Ba2IrO6 (P63mc) by r2SCAN → root-mean-square displacement of Ba along one axis at 298 K 0.100 Å, root-mean-square displacement of Ir along one axis at 298 K 0.081 Å, root-mean-square displacement of O along one axis at 298 K 0.114 Å
monoclinic GeSiON₂ (P2₁) by r2SCAN → root-mean-square displacement of Ge along one axis at 298 K 0.057 Å, root-mean-square displacement of Si along one axis at 298 K 0.057 Å, root-mean-square displacement of O along one axis at 298 K 0.087 Å, root-mean-square displacement of N along one axis at 298 K 0.070 Å
Sr2GaSbSe5 (Cmc21) by r²SCAN+rVV10 → root-mean-square displacement of Sr along one axis at 298 K 0.116 Å, root-mean-square displacement of Ga along one axis at 298 K 0.104 Å, root-mean-square displacement of Sb along one axis at 298 K 0.110 Å, root-mean-square displacement of Se along one axis at 298 K 0.109 Å
rhombohedral ordered MgSe₀.₇₅S₀.₂₅ (R3m) by r²SCAN+rVV10 → root-mean-square displacement of Mg along one axis at 298 K 0.122 Å, root-mean-square displacement of Se along one axis at 298 K 0.116 Å, root-mean-square displacement of S along one axis at 298 K 0.110 Å
trigonal ZnMnS₂ (P3m1) by r2SCAN → root-mean-square displacement of Zn along one axis at 298 K 0.110 Å, root-mean-square displacement of Mn along one axis at 298 K 0.115 Å, root-mean-square displacement of S along one axis at 298 K 0.103 Å
rhombohedral ordered MgTe₀.₇₅Se₀.₂₅ (R3m) by r²SCAN+rVV10 → root-mean-square displacement of Mg along one axis at 298 K 0.141 Å, root-mean-square displacement of Te along one axis at 298 K 0.134 Å, root-mean-square displacement of Se along one axis at 298 K 0.122 Å
monoclinic aluminum chloride (AlCl₃) (C2/m) by r²SCAN+rVV10 → root-mean-square displacement of Al along one axis at 298 K 0.109 Å, root-mean-square displacement of Cl along one axis at 298 K 0.118 Å
CdZnTe2 (Cm) by r²SCAN+rVV10 → root-mean-square displacement of Cd along one axis at 298 K 0.149 Å, root-mean-square displacement of Zn along one axis at 298 K 0.137 Å, root-mean-square displacement of Te along one axis at 298 K 0.123 Å